Crystal & Method & Remark & Thermochemical threshold at 0 K [eV] \\
\hline
gas-phase dissociative electron attachment e⁻ + TiCl4(OMe2) → TiCl4⁻ + Me2O & r2SCAN-D4//ωB97X-D3(BJ) & not checked against measurements & -2.06 \\
gas-phase ion-pair formation e⁻ + Si(NMe2)(OH) → Si(NMe2)⁺ + OH⁻ + e⁻ & B2GP-PLYP-D3(BJ)//ωB97X-D3(BJ) & not checked against measurements & 9.71 \\
the gas-phase dissociative electron attachment e⁻ + ZrF2(NMe2) → ZrF2 + NMe2⁻ & CCSD(T)//ωB97X-D3(BJ) & not checked against measurements; a ground state's spin is unsure & 3.75 \\
the gas-phase dissociative ionization e⁻ + GeH3(SMe) → GeH2(SMe)⁺ + H + 2 e⁻ & PBE0-D3(BJ)//ωB97X-D3(BJ) & not checked against measurements & 10.32 \\